Calculated properties

Q: What does HSE06 on r2SCAN geometries give for an In atom (bonded to 5 O at 2.05 to 2.20 Å) in amorphous InGaZnO4 of low density (4.75 g/cm³) (defect-free, quenched sample 7) (remark: such values missed their lab check, which had only other elements; a learned potential made the glass)?
A: The quadrupole coupling C_Q of ¹¹⁵In is 383 MHz.

Task: estimate the r2SCAN-D4/SMD//B3LYP-D4 result for OH⁻-mediated Si–N bond breaking in the Si(NHSiH3)2(NH2)-NH2 cluster model of silicon nitride in water (microsolvated by 3 extra waters, 1 mol/L etchant, associative route) (remark: this method missed its lab check; the change with temperature is unreliable; ωB97M-V's Si-N barriers are far below those from measured etch rates).
Answer: log10 of the Eyring rate per bond in s⁻¹ (80 °C, 1 mol/L of etchant) 2.9

Task: estimate the PBE0-D3(BJ) result for gaseous CH3N(CH3)CCH.
Answer: dipole moment 1.74 D, HOMO energy -6.04 eV, theoretical HOMO-LUMO gap 5.83 eV, zero-point energy 265.7 kJ/mol and standard entropy at 298 K 321 J/(mol K)

Q: What does DFT-r2SCAN give for boron substituting for carbon (B_C) in 4H-SiC (at a cubic (k) C lattice site, total spin moment 1 μB in the 0 charge state and 0 μB in the -1 charge state) (remark: this method missed its lab check)?
A: The transition level above valence band (0/-1) is 0.35 eV and the transition level below conduction band (0/-1) is 2.26 eV.
As measured, SiC (4H, P63mc) has a defect level above the valence band of 285 meV (for B, acceptor) and a defect level above the valence band of 300 meV (for B, acceptor, shallowest level).

Task: estimate the TASK result for a vacant O site near the interface of orthorhombic-phase Hf0.5Zr0.5O2(100) on amorphous SiO2 (0.3 Å into the orthorhombic Hf0.5Zr0.5O2 from interface 2, at a site bonded to 1 Hf + 1 Si + 1 Zr) (remark: one site in one model; shallow levels aren't counted; the defect moves or rebonds away from this site; a charge that is stable in HSE06 wasn't tried in r2SCAN).
Answer: stable charge with the Fermi level at the VBM of orthorhombic Hf0.5Zr0.5O2 2 e and stable charge with the Fermi level at the CBM of orthorhombic Hf0.5Zr0.5O2 -2 e

Q: What does ωB97M-V//ωB97X-D3(BJ) give for BCl(OH2)(g) dissociating to BCl(g) and H2O(g) (remark: not checked against measurements)?
A: The bond dissociation energy at 0 K is 0.10 eV.

Task: estimate the ωB97X-D3(BJ) result for gaseous Fe(C4H6)(CO) (name: (butadiene)(carbonyl)iron).
Answer: shortest Fe-C distance (center to ligand) 1.805 Å, longest Fe-C distance (center to ligand) 2.101 Å and C-Fe-C4H6 angle 145 degrees

Q: What does r2SCAN+rVV10 give for the reaction H(surface) + 1/2 I2(g) → I(surface) + 1/2 H2(g) on Si0.5Ge0.5(100)-(2×1), one H per dimer atom, with 4.9 H per nm² then replaced by I (1.23 nm² slab cell) (remark: this method missed its lab check on metals; one random arrangement of the alloy)?
A: The mean reaction energy (from zero up to this coverage) is -0.98 eV.

Q: What does dielectric-dependent range-separated hybrid r2SCAN give for Sb on Ge's site in free-standing monolayer GeSe (puckered) (remark: such values missed their lab check)?
A: The transition level above valence band (+1/-1) is 1.40 eV, the transition level below conduction band (+1/-1) is 1.25 eV and the transition level relative to the vacuum level (+1/-1) is -4.11 eV.

Task: estimate the a collision-limit estimate on CCSD(T)//PBE0-D3(BJ) result for the gas-phase reaction WOF4(NH3) → WOF4 + NH3 (remark: not checked against measurements).
Answer: log10 of an upper bound on the high-pressure rate constant in s⁻¹ (200 °C) 5.6, log10 of an upper bound on the high-pressure rate constant in s⁻¹ (300 °C) 7.6 and log10 of an upper bound on the high-pressure rate constant in s⁻¹ (400 °C) 9.0

Q: What does RPBE on r2SCAN geometries give for the stacking fault on (110) in MoSi2 in I4/mmm (with a shift of 1/4[1-11], under 2% compressive biaxial strain in the plane) (remark: the same calculation in r2SCAN missed its lab check)?
A: The fault energy is 359 mJ/m².

Task: estimate the rev-vdW-DF2//r2SCAN+rVV10 result for the reaction O(surface) + 2 HF(g) → 2 F(surface) + H2O(g) on fluorinated bixbyite In2O3(111) with a bridging F density of 3.4 nm⁻², after 2-for-1 replacement of 1.1 O nm⁻² by F (1.78 nm² slab cell) (remark: not checked against measurements).
Answer: mean reaction energy (from zero up to this coverage) -1.16 eV and mean reaction energy (from 0.6 per nm² up to this coverage) -1.03 eV

Task: estimate the r2SCAN+rVV10 result for charge-compensated Y/Gd co-doped polar orthorhombic Hf0.5Zr0.5O2 (Pca2_1) with Y on 3.12% and Gd on 3.12% of cation sites and vacancies on 1.56% of O sites (zero external stress, single Hf15Zr15YGdO63 SQS cell, concerted ferroelectric switching via tetragonal geometry).
Answer: mean travel of the anions relative to the cations 0.535 Å and effective charge of an anion over its travel -1.96 e

Task: estimate the harmonic transition-state theory on RPBE//rev-vdW-DF2 result for the reaction CO* → C* + O* on Si-terminated PtSi(011) (axes b < a < c) (remark: the surface itself rearranges; a much lower path may exist).
Answer: log10 of the forward rate constant in s⁻¹ (200 °C) -14.6, log10 of the forward rate constant in s⁻¹ (300 °C) -10.0, log10 of the forward rate constant in s⁻¹ (400 °C) -6.7, log10 of the backward rate constant in s⁻¹ (300 °C, per site at unit coverages) 0.7 and log10 of the reaction probability per collision from the gas (300 °C) -22.8

Task: estimate the r2SCAN with HSE06 band edges result for Ga on Ti's site in tetragonal PbTiO3 in P4mm (remark: a further charge may be stable; this method missed its lab check).
Answer: only stable charge -1 e

Q: What does ωB97M-V//ωB97X-D3(BJ) give for the gas-phase dissociative ionization e⁻ + SnClBr2 → SnBr2 + Cl⁺ + 2 e⁻ (remark: not checked against measurements)?
A: The thermochemical threshold energy at 0 K is 14.94 eV.

Task: estimate the PBEsol ΔSCF on r2SCAN+rVV10 geometries result for an N atom (bonded to 2 C, and to Si of the surface) of intact adsorbed pyridine on dried amorphous SiO2 surface with strained, exposed Si and a free OH density of 1.4 nm⁻² (0.69 nm⁻² coverage) (remark: its lab check passed, but had no case like this; one small patch, and a learned potential made the glass; the surface is metastable, as it has a lower form).
Answer: core-level N 1s binding energy (from the vacuum level of the adsorbate-free surface, calibrated to one measured line) 407.06 eV

Task: estimate the DFT-r2SCAN result for vanadium in an interstitial position in diamond cubic Si (spin state with total moment 3 μB for defect charge +2 and 4 μB for defect charge +1) (remark: this level is far from its measurements; such values missed their lab check).
Answer: relaxation energy (charge +2, from the geometry of charge +1) 0.02 eV, Huang Rhys factor (charge +2, from the geometry of charge +1) 0.60, effective phonon energy (charge +2, along the +2/+1 configuration coordinate) 31 meV, relaxation energy (charge +1, from the geometry of charge +2) 0.02 eV, Huang Rhys factor (charge +1, from the geometry of charge +2) 0.59 and effective phonon energy (charge +1, along the +2/+1 configuration coordinate) 31 meV

Task: estimate the ωB97M-V/C-PCM//B3LYP-D4 result for the aqueous cleavage of the Si-N bond of Si(SiH3)(NH2)2-NHSiH3 (a cluster model of silicon-rich nitride) by H3PO4 (microsolvated by 3 extra waters, 1 mol/L etchant, associative route) (remark: this method missed its lab check).
Answer: Gibbs energy of the reactant complex relative to the separated reactants (25 °C) 5.6 kJ/mol, Gibbs energy of the first intermediate relative to the separated reactants (adduct, 25 °C) -50.9 kJ/mol, Gibbs energy of the second transition state relative to the separated reactants (2 H transfers, 25 °C) -9.0 kJ/mol, Gibbs energy of the second intermediate relative to the separated reactants (adduct, 25 °C) -30.1 kJ/mol, Gibbs energy of the third transition state relative to the separated reactants (3 H transfers, 25 °C) 27.8 kJ/mol and Gibbs energy of the third intermediate relative to the separated reactants (adduct, 25 °C) -28.3 kJ/mol

Task: estimate the DFT-r2SCAN result for B_i defect in an MIM stack, Ru(0001)/a-HfO2/Ru(0001) (distance to the outermost electrode plane 1.5 Å, interface 1, sheet density 10.5×10¹³ cm⁻²) (remark: one site in one model).
Answer: number of Bader electrons that the electrode gains from the defect 0.26, length of the B atom's shortest bond, to O 1.4 Å and Bader charge of the B atom 0.63 e

Q: What does PBE0-D3(BJ)//ωB97X-D3(BJ) give for the gas-phase dissociative ionization e⁻ + TaCl(OEt) → TaCl + OEt⁺ (rearranged) + 2 e⁻ (remark: not checked against measurements; a ground state's spin is unsure)?
A: The thermochemical threshold energy at 0 K is 11.76 eV.

Task: estimate the r2SCAN-D4/SMD//B3LYP-D4 with 12 explicit outer waters result for ligand substitution in water (C2H2O2S²⁻ + [Fe(H2O)6]³⁺ ⇌ [Fe(C2H2O2S)(H2O)4]⁺ + 2 H2O) (ligand, in any protonation state: thioglycolate) (remark: the same calculation in ωB97M-V/SMD missed its lab check; the method's mean absolute error on like measurements is 1.9 log units; a ligand is largely a radical, so the oxidation state is only formal).
Answer: log10 of the binding constant at 25 °C 18.7

Task: estimate the transition-state theory on optB88-vdW//r2SCAN+rVV10 result for the reaction HfCp2Cl2 → Hf(C5H5)2Cl* + Cl* (HfCp2Cl2 = dichlorobis(cyclopentadienyl)hafnium) on bare C54-TiSi2(001) (1.57 nm² cell, gas at 10 Pa) (remark: r2SCAN+rVV10 missed its lab check on sticking probabilities; the adsorbed molecule has a nearly broken bond; the slab has a lower form; with estimated vibrations).
Answer: log10 of the rate constant of the reaction from the adsorbed state in s⁻¹ (250 °C) 7.8

Task: estimate the r2SCAN on r2SCAN+rVV10 geometries result for a surface Ru atom (bonded to 12 Ru; 2.0 Å below the surface's top heavy atom; one of 16 alike) of bare Ru(0001) slab.
Answer: Bader charge of Ru (ground state) 0.06 e and Bader charge of Ru (with the core hole, counting its charge) -0.26 e

Task: estimate the a collision-limit estimate on ωB97M(2)//PBE0-D3(BJ) with Lindemann falloff result for the gas-phase reaction MoO2I → MoO2 + I (remark: not checked against measurements).
Answer: log10 of an upper bound on the rate constant in s⁻¹ (300 °C, in 100 Pa of N2) -16.5

Q: What does PBE0-D3(BJ)//ωB97X-D3(BJ) give for the gas-phase dissociative ionization e⁻ + AlMe(OMe)2 → Al(OMe)2 + CH3⁺ + 2 e⁻ (remark: not checked against measurements)?
A: The thermochemical threshold energy at 0 K is 13.45 eV.

Task: estimate the r2SCAN with HSE06 band edges result for lead substituting for gallium (Pb_Ga) in beta-Ga2O3 (4i Wyckoff site, 6 O neighbours, mean distance 2.00 Å) (remark: a charge may not be stable; such peaks were too low in GaN; this method missed its lab check on levels).
Answer: emission peak if radiative (hole capture at charge 0) 2.14 eV

Task: estimate the r2SCAN+rVV10 result for a surface W atom (bonded to 10 W, and to 2 C of the adsorbate; 0.1 Å above the adsorbate-free surface's top heavy atom) beside reacted thiophene (split into C4H4 (on W) and S (on W)) on bare W(110) (coverage 0.88 per nm²) (remark: other products may be lower).
Answer: shortest bond length W-W 2.72 Å, longest bond length W-W 3.19 Å, shortest bond length W-C (to the adsorbate) 2.27 Å and longest bond length W-C (to the adsorbate) 2.65 Å

Q: What does DFT-PBEsol give for randomly distributed H interstitials in CoSi2 in Fm-3m, No. 225 (2.9 for every 100 atomic sites of the perfect crystal)?
A: The root-mean-square displacement of the atoms from their lattice sites is 0.05 Å, the largest principal strain against the perfect crystal at equal volume (in any cell, uncertain by up to 2 points) is 0.5 %, the mean number of Si neighbors of an interstitial is 4 and the mean number of Co neighbors of an interstitial is 1.

Task: estimate the PBE0-D3(BJ)//ωB97X-D3(BJ) result for the gas-phase dissociative electron attachment e⁻ + ZnEtF → ZnF + C2H5⁻ (remark: not checked against measurements).
Answer: thermochemical threshold energy at 0 K 3.27 eV

Q: What does PW6B95-D3(BJ)//ωB97X-D3(BJ) give for RhH(CO)4 + SiH2Cl2 → RhCl(CO)4 + SiH3Cl (gas-phase ligand exchange) (remark: not checked against measurements)?
A: The reaction enthalpy at 298 K is 85.3 kJ/mol.

Task: estimate the ωB97M-V without VV10//ωB97X-D3(BJ) result for gaseous SeCl3 (name: selenium trichloride).
Answer: dipole moment 0.98 D